Calculations on a sulfur substitutional on phosphorus in tetragonal AsGa4PSb2 (No. 82) (1 in 4) with r²SCAN yield a lattice parameter a of 5.886 angstrom, a unit cell dimension c of 11.63 angstrom, a ⟨d⟩ from the doped site to its 4 NNs of 2.477 angstrom and a relative change in volume per atom of 1.282 %.